Simulation summary

Within DFT-r2SCAN, Bi on Zn's site in zinc-blende ZnSe in F-43m is found to have a number of unpaired electrons (q = +1) of 0.0 and a number of unpaired electrons (q = 0) of 1.

Within r2SCAN+rVV10, interstitial Au in AlSb in F-43m (remark: a lower state may be missing) is found to have a number of unpaired electrons (q = +1) of 0.0, a number of unpaired electrons (q = 0) of 1 and a number of unpaired electrons (q = -1) of 0.0.